First-principles data

H2 on the Al/Ni-terminated (110) surface of NiAl at an initial Cl coverage of 8.5 atoms nm⁻², slab cell with a surface area of 0.94 nm² by r2SCAN+rVV10//rev-vdW-DF2 (remark: the same calculation in rev-vdW-DF2 missed its lab check on clean surfaces) → adsorption energy (negative if bound) -0.04 eV, change in adsorption energy from the clean surface (positive if weaker) 0.00 eV
4H-silicon carbide, B_C-H_i complex, 4H polytype, charge 0, Cs symmetry, local vibrational mode: the highest of 2, mainly a stretch of B-H by r2SCAN → harmonic wavenumber 2582 cm-1, harmonic wavenumber (D in place of the defect's H) 1902 cm-1, harmonic wavenumber (¹⁰B in place of ¹¹B at the defect's B) 2592 cm-1
reaction SiF3(O2CH)(g) + e⁻ → SiF3⁻(g) + O2CH(g) by CCSD(T)//ωB97X-D3(BJ) (remark: not checked against measurements) → thermochemical threshold energy at 0 K 3.21 eV
amorphous indium gallium zinc oxide with an atomic ratio of In:Ga:Zn = 10:1:1, In atom (bonded to 6 O; 3.23 Å from the defect) at an O vacancy holding one H (charge -1; as H on metal; the missing O was bonded to 3 In and 1 Zn; nearest metals In at 1.7 Å, In at 2.0 Å, In at 2.3 Å, In at 3.5 Å and In at 3.9 Å) by HSE06 on r2SCAN geometries (remark: such values missed their lab check, which had only other elements; a learned potential made the glass; it may ionize in a larger cell; metals trap two of the electrons, and in HSE06 such forms are almost never as stable as charge +1) → quadrupole coupling C_Q of ¹¹⁵In -191 MHz
C (Fd-3m), Sr on C's site, charge -1, 1 unpaired electron, no free-carrier scattering, 1e20 defects/cm³ by r2SCAN + T-matrix and Boltzmann transport (remark: this method missed its lab check on dopants that give free carriers; leaves out scattering by the defect's spin or reorientation; its structure depends on the supercell's size) → mean phonon-defect scattering rate from the mass change alone (4 THz) 2.5 ns⁻¹, mean phonon-defect scattering rate from the mass change alone (6 THz) 27 ns⁻¹, mean phonon-defect scattering rate from the mass change alone (8 THz) 380 ns⁻¹, mean phonon-defect scattering rate from the mass change alone (12 THz) 160 ns⁻¹, mean phonon-defect scattering rate from the mass change alone (16 THz) 67 ns⁻¹, mean phonon-defect scattering rate from the mass change alone (24 THz) 76 ns⁻¹
tetragonal (P42/nmc) HfO2 with Al on 12.5% of the cation sites and compensating vacancies on 3.12% of the O sites, stress-free, one quasi-random Hf28Al4O62 cell by r2SCAN (remark: not checked against measurements; the tetragonal cell is distorted, and is tetragonal only on average) → shortest edge of the pseudocubic cell 5.021 Å, middle edge of the pseudocubic cell 5.069 Å, longest edge of the pseudocubic cell 5.215 Å
fourth transition state in the aqueous cleavage of the Si-O bond of Si(OH)F2-OSiH3 (a cluster model of SiO2) by water (helped by NH4⁺), 3 further explicit waters, etchant at 1 mol/L, associative path; at this point: Si-O breaks by B3LYP-D4/C-PCM → Si-O distance (bond to the leaving group) 2.143 Å, magnitude of the imaginary frequency 102 cm-1
reaction MoH2* + H* → MoH* + H2* on the Mo(321) surface by rev-vdW-DF2 (remark: this method missed its lab check; only an estimate, as no saddle converged) → activation barrier from the separately adsorbed reactants 1.18 eV
InCp adsorbed on hydroxylated wurtzite ZnO(0001), with 5.6 bridging OH per nm², associative (non-dissociative) adsorption at 0.92 nm⁻² by r2SCAN+rVV10 (remark: partly dissociated, with a bond stretched by over 18%; the slab has an unscreened polarization field; a bond of the surface opens) → shortest bond from adsorbate In to surface Zn 2.55 Å, shortest bond from adsorbate In to surface O 2.22 Å, largest change in In-C bond length on adsorption 0.602 Å, largest change in C-C bond length on adsorption 0.022 Å
bare TiN(100) surface, MoOCl4 adsorbed on a full inhibitor layer of butanethiol (bound by BuSH → C4H9S* + ½ H2; 5.6 per nm²), in-plane cell area 1.78 nm² by transition-state theory on r2SCAN+rVV10 (remark: not checked against measurements; its electronic state is in doubt; the adsorbed precursor is ionized, so this holds only at about one per cell; the reference layer relaxed to a lower form; with estimated vibrations) → Arrhenius activation energy of molecular desorption (400 °C) 1.05 eV, log10 of the prefactor of molecular desorption in s⁻¹ (400 °C) 16.6, log10 of the rate constant of molecular desorption in s⁻¹ (250 °C) 6.5, log10 of the rate constant of molecular desorption in s⁻¹ (400 °C) 8.8, log10 of the rate constant of molecular desorption in s⁻¹ (550 °C) 10.2
Ru(C6H4O2)2(H2O)2⁻ (aq), octahedral, doublet, ligand bound by 4 phenolic O; ligand, in any protonation state: catecholate by B3LYP-D4/C-PCM with no outer waters → highest harmonic wavenumber 3802 cm-1
clean α-Al2O3(0001) surface, surface O atom (bonded to 3 Al, and to Zr of the adsorbate; 0.1 Å below the adsorbate-free surface's top heavy atom; O-Al 1.82 to 2.02 Å, O-adsorbate Zr 2.14 Å; one of 2 alike) beside intact adsorbed ZrCl4, adsorbed at a surface density of 0.73 × 10¹⁴ per cm² by PBEsol ΔSCF on r2SCAN+rVV10 geometries (remark: its lab check passed, but had no case like this) → core-level O 1s binding energy (from the vacuum level of the adsorbate-free surface, calibrated to one measured line) 536.49 eV, core-level O 1s binding-energy shift (relative to the substrate's own line) 1.03 eV
bare Rh(111), S atom (bonded to H and C, and to 2 Rh of the surface) of intact adsorbed BuSH, coverage 1.01 per nm² by RPBE ΔSCF on r2SCAN+rVV10 geometries (remark: not checked against measurements; at best metastable, as a reacted form is lower) → core-level S 2p3/2 binding-energy shift (relative to S bonded to H and C in gaseous BuSH, after adding the adsorbate-free surface's work function) -0.09 eV
aqueous cleavage of the Sn-O bond of Sn(OH)3-OGa(OH)2(H2O) (a cluster model of an oxide of In, Ga, Zn or Sn, such as IGZO or ITO) by oxalic acid, 3 additional explicit water molecules, 1 M etchant, pathway in which the metal first binds the incoming group by ωB97M-V/SMD//B3LYP-D4 (remark: this method missed its lab check; includes the metal's uptake of water; the metal may hold too few waters; forms with a further bridge, which can be much lower, were left out) → electronic energy of the product complex relative to the separated reactants -168.4 kJ/mol
isolated neutral Sr–Y diatomic system, lowest potential curve found, separated-atom asymptote set to zero by scalar-relativistic ωB97M-V (remark: not checked against measurements) → interaction energy (2.2 Å apart) 3.484 eV, interaction energy (2.4 Å apart) 2.138 eV, interaction energy (2.6 Å apart) 1.281 eV, interaction energy (2.8 Å apart) 0.769 eV, interaction energy (3 Å apart) 0.490 eV
bare W(110) versus amorphous Si3N4 with 4.3 NH2 and 4.3 NH per nm², initial uptake of tetrakis(dimethylamido)hafnium after the inhibitor acetic acid (100 Pa; a full layer wherever it stays), precursor at 10 Pa by transition-state theory on optB88-vdW//r2SCAN+rVV10 (no better than guessing on published processes) (remark: r2SCAN+rVV10 missed its lab check on sticking probabilities; first steps on ideal surfaces, not a film's selectivity; one patch of a glass that a learned potential made; the slab has a lower form; this approach missed its lab check on selectivity; uptake on Si3N4 may be too low; uptake on W(110) is rough) → log10 of the uptake rate on W(110) over that on Si3N4 (150 °C) -19.3, log10 of the uptake rate on W(110) over that on Si3N4 (250 °C) -15.8, log10 of the uptake rate on W(110) over that on Si3N4 (350 °C) -13.3